DFT results

According to PET-OMAD-S (machine-learned potential), rock-salt ZnO [Fm-3m] has an elastic Debye temperature of 500.2 K. In the lab, ZnO (wurtzite, P63mc) shows a Debye temperature of 416 K (extrapolated to 0 K).